Computed values

* ordered Hf0.75Zr0.25Se2 [P-3m1, #164], neutral hafnium-site vacancy (site 2 of 2), 36-site supercell: r²SCAN+rVV10 (remark: doubtful: the moment doesn't fit the electron count, so bands are partly filled on this k-mesh) net spin moment of the cell 2.25 μB, largest spin moment on one atom 0.244 μB
* KBBF (KBe2BO3F2) [R32], neutral K vacancy, 36-atom cell: PBEsol net spin moment of the cell 0.999 μB, largest spin moment on one atom 0.076 μB
* InCl [Cmcm], Cd substituting for In, 12.5% Cd: LDA (remark: doubtful: the moment doesn't fit the electron count, so bands are partly filled on this k-mesh) net spin moment of the cell 0.772 μB, largest spin moment on one atom 0.140 μB
* L10 FeNi [P4/mmm, #123], neutral interstitial oxygen atom, 32-site supercell: PBEsol (remark: doubtful) net spin moment of the cell 50.31 μB
* hafnium monocarbide [P63mc, #186], neutral hafnium-site vacancy (site 1 of 2), 32-site supercell: PBE (remark: doubtful: the moment doesn't fit the electron count, so bands are partly filled on this k-mesh) net spin moment of the cell 1.193 μB, largest spin moment on one atom 0.091 μB
* zinc metasilicate [C2/m, #12], neutral silicon-site vacancy, 30-site supercell: AM05 net spin moment of the cell 4 μB, largest spin moment on one atom 0.537 μB
* Sb4AsTe4Br, neutral tellurium-site vacancy (site 2 of 4) in a sheet, 20-site supercell: PBE net spin moment of the cell 0.001 μB, largest spin moment on one atom 0.000 μB
* TlRbO [P4/nmm, #129], phosphorus at the oxygen position, 1-in-8 replacement: PBEsol (remark: doubtful) net spin moment of the cell 1 μB
* Cd3Mg3SSe5 [P3m1], P substituting for Se (site 2 of 5), 1 in 20: r²SCAN+D3(BJ)-ATM (remark: doubtful: the moment doesn't fit the electron count, so bands are partly filled on this k-mesh) net spin moment of the cell 0.778 μB, largest spin moment on one atom 0.219 μB
* TiMg2GeO6 [R3, #146], neutral magnesium on the germanium site, 40-site supercell: PBEsol net spin moment of the cell 1.999 μB, largest spin moment on one atom 0.208 μB
* PbBr2 [P63mc], neutral Br-on-Pb antisite, 24-atom cell: rev-vdW-DF2 net spin moment of the cell 3.002 μB, largest spin moment on one atom 0.929 μB
* InS [P63/mmc], Sn substituting for In, 1 in 16: LDA (remark: doubtful: the moment doesn't fit the electron count, so bands are partly filled on this k-mesh) net spin moment of the cell 0.550 μB, largest spin moment on one atom 0.125 μB
* Ba3Si4 [P42/mnm, #136], cesium at the barium position (site 2 of 3), 1-in-12 replacement: r2SCAN (remark: doubtful) net spin moment of the cell 0.800 μB, largest spin moment on one atom 0.051 μB
* monoclinic GaInO3 [C2/m, #12], zinc at the gallium position, 12.5% Zn-doped: PBE (remark: doubtful: a missing or small moment may come from starting with too little spin, or none) net spin moment of the cell 0.000 μB, largest spin moment on one atom 0.000 μB
* thortveitite-type Mg2As2O7 [C2/m], P substituting for O (site 2 of 3), 7.14% P: PBE net spin moment of the cell 1 μB, largest spin moment on one atom 0.381 μB
* In3GaSe4 [P3m1], P substituting for Se (site 3 of 4), 1 in 16: PBE+D3(BJ) (remark: doubtful: the moment doesn't fit the electron count, so bands are partly filled on this k-mesh) net spin moment of the cell 0.556 μB, largest spin moment on one atom 0.053 μB
* orthorhombic perovskite rubidium niobate, neutral rubidium-site vacancy, 30-site supercell: PBEsol (remark: doubtful) net spin moment of the cell 0.250 μB, largest spin moment on one atom 0.023 μB
* B2 FeCo [Pm-3m, #221], nickel at the cobalt position, 1-in-16 replacement: PBE net spin moment of the cell 71.49 μB, largest spin moment on one atom 2.787 μB
* InSc2N3 [Immm, #71], neutral scandium-site vacancy, 30-site supercell: AM05 (remark: doubtful: the moment doesn't fit the electron count, so bands are partly filled on this k-mesh) net spin moment of the cell 1.523 μB, largest spin moment on one atom 0.171 μB
* NbTaY2O8 [C2, #5], neutral niobium interstitial, 24-site supercell: RPBE net spin moment of the cell 1 μB, largest spin moment on one atom 0.290 μB
* Cs4PdPtC4 [P-3m1], Cu substituting for Pd, 1 in 4: PBE (remark: doubtful: the moment doesn't fit the electron count, so bands are partly filled on this k-mesh) net spin moment of the cell 0.500 μB, largest spin moment on one atom 0.017 μB
* Al6PAs5 [Pm], neutral As-on-Al antisite (site 5 of 6), 24-atom cell: MS2 net spin moment of the cell 0.000 μB, largest spin moment on one atom 0.000 μB
* AlGaSc2O6 [R3, #146], neutral scandium-site vacancy (site 2 of 2), 40-site supercell: PBE net spin moment of the cell 3 μB, largest spin moment on one atom 0.423 μB
* Sn4S5Se3 [P3m1], Ta substituting for Sn (site 2 of 4), 8.33% Ta: LDA (remark: doubtful) net spin moment of the cell 0.001 μB, largest spin moment on one atom 0.000 μB